| compound | system | theory | remark | result |
|---|---|---|---|---|
| MeSH adsorbed on β-Si3N4(0001) with 6.0 NH2 and 6.0 NH per nm² | adsorbed without dissociation, 0.67/nm² | r2SCAN+rVV10 | - | shortest adsorbate-surface S(ads)···H(surf) contact (non-bonded) 2.87 Å; largest Δd(S-C) on adsorption 0.002 Å; largest Δd(C-H) on adsorption 0.001 Å; largest Δd(S-H) on adsorption 0.001 Å |
| H2S adsorbed on Si(100)-(2×1), with one H on each dimer atom | coverage 0.85 per nm², intact | r2SCAN+rVV10 | - | shortest adsorbate-surface S(ads)···H(surf) contact (non-bonded) 2.78 Å; largest Δd(S-H) on adsorption 0.002 Å |
| thiophene adsorbed on TiN(111), with a full layer of NH in the places of the next N | coverage 1.08 per nm², intact | r2SCAN+rVV10 | an idealized termination | shortest adsorbate-surface S(ads)···H(surf) contact (non-bonded) 2.76 Å |